At the DFT (r2SCAN) level, Sn-for-Ni substitution at the (110) twin boundary of MnP-structure NiSi (number of solute atoms per unit GB area = 2.94 nm⁻²) (remark: the solute changed the boundary's structure) shows a shortest tin-nickel distance of 2.54 Å, a shortest tin-silicon distance of 2.82 Å, a Bader-analysis charge state of the tin solute (negative = electrons gained) of 0.47 e and a GB expansion along the plane normal, referenced to the clean GB of 0.72 Å.